First-principles data

We ran PBEsol on rescaled r²SCAN geometries on a freestanding (100) thin film (t = 1.05 nm) of AlOs (Pm-3m, #221) (7 atomic layers, both faces Al-terminated, 300 K, current along [011]) (remark: not checked against measurements) and found that its ballistic conductance per unit width is 12.3 G₀/nm, its area-normalized ballistic conductance is 0.910 ×10¹⁵ S/m², its conductance per unit cross section relative to bulk in the ballistic limit is 0.664 and its ratio of electrical conductivity to that of the bulk for a common constant relaxation time is 0.540. We ran r²SCAN+rVV10 on the etch step (*O)Si(OH)3 + H2O(g) + H2O(g) → *OH + H2O(g) + Si(OH)4(g) (H2O breaking the last Si-O back bond, with a second H2O as the proton's relay; once the site has reacted with 2 H2O) on amorphous SiO2 with 4.1 OH per nm² (at the Si that starts bonded to O at 1.62, O at 1.63, O at 1.63 and O at 1.63 Å, whose 1.63 Å bond breaks, 1.45 nm² cell) (remark: one patch of a glass that a learned potential made; one site of one small amorphous model; the surface is metastable, as it has a lower form) and found that its final-state length of the newly formed O–H bond is 0.97 Å. We ran r²SCAN+rVV10 on the reaction O-H* + Sn(NMe2)4 → O-Sn(NMe2)3* + HNMe2 (first ligand exchange) on monoclinic ZrO2(-111) hydroxylated to 4.5 bridging OH/nm² (1.33 nm² cell) and found that its saddle-point distance R(H···N) of the bond formed in the reaction is 1.32 Å, its saddle-point distance R(Sn···O) of the bond formed in the reaction is 2.16 Å, its saddle-point distance R(O···H) of the bond broken in the reaction is 1.20 Å, its saddle-point distance R(Sn···N) of the bond broken in the reaction is 2.20 Å and its lower limit on νi of the TS imaginary mode is 685 1/cm. We ran optB88-vdW//rev-vdW-DF2 on Mo–(CH3)3CN bond scission in surface-bound Mo((CH3)3CN)2Cl2, yielding Mo((CH3)3CN)Cl2* and (CH3)3CN*, on a (110) molybdenum surface with 11.4 coadsorbed H atoms per nm² (1.75 nm² cell) (remark: the same calculation in rev-vdW-DF2 missed its lab check on clean surfaces' barriers) and found that its reaction barrier measured from the adsorbed reactant is 0.63 eV, its saddle-point energy with respect to the gaseous reactant is -3.62 eV and its ETS(covered) − ETS(clean), both relative to the gas phase is 1.46 eV. We ran transition-state theory with Eckart tunneling on ωB97M-V//ωB97X-D3(BJ) on the gas-phase abstraction Rh(acac)(cod) + CH3 → Rh(cyclo[CH2CH2CHCHCH2CHCHCH])(acac) + CH4 (acac: acetylacetonate, cod: 1,5-cyclooctadiene) (remark: not checked against measurements) and found that its log10 P_rxn (per collision, T = 100 °C, high-pressure limit) is -8.2, its log10 P_rxn (per collision, T = 200 °C, high-pressure limit) is -7.4, its log10 P_rxn (per collision, T = 300 °C, high-pressure limit) is -6.8 and its log10 P_rxn (per collision, T = 400 °C, high-pressure limit) is -6.4. We ran transition-state theory on RPBE with r²SCAN+rVV10's prefactor on the Sb monomer at an A step (square microfacet) on Ag(111) (remark: the same calculation in r2SCAN+rVV10 missed its lab check on barriers) and found that its single-path hop rate of a step-attached adatom along the step foot at 25 °C is 1.4e+06 s⁻¹, its single-path hop rate of a step-attached adatom along the step foot at 100 °C is 2.5e+07 s⁻¹, its single-path hop rate of a step-attached adatom along the step foot at 250 °C is 6.8e+08 s⁻¹ and its single-path hop rate of a step-attached adatom along the step foot at 400 °C is 4.2e+09 s⁻¹. When Fe_3 adsorbed on a 2D h-BN monolayer (unreacted with the surface) is calculated with GGA-PBEsol (remark: the same calculation in r2SCAN+rVV10 missed its lab check), the ΔE(upright or heaped − flat-lying) is 0.71 eV. We ran r²SCAN+rVV10//rev-vdW-DF2 on AlH2(CH2CHCH2) adsorbed on Al-terminated Ni2Al3(10-11) (remark: the same calculation in rev-vdW-DF2 missed its lab check on binding energies) and found that its Gibbs adsorption energy within the harmonic approximation at 200 °C and 10 Pa is -1.44 eV, its Gibbs adsorption energy within the harmonic approximation at 300 °C and 10 Pa is -1.14 eV and its Gibbs adsorption energy within the harmonic approximation at 400 °C and 10 Pa is -0.83 eV.